{"formula": "SrCaMgP₂ (110) surface", "sg": "#36", "case": "t_film = 8.2 Å", "xc": "rev-vdW-DF2", "remark": "doubtful: it includes the strain energy of another functional's geometry", "surface energy γ [J m-2]": 1.18}
{"formula": "bismuth thiobromide (BiSBr)", "sg": "#11", "case": "2D sheet, 3 ML", "xc": "TASK", "reciprocal of the direction-averaged inverse hole effective mass [m₀]": 1.503}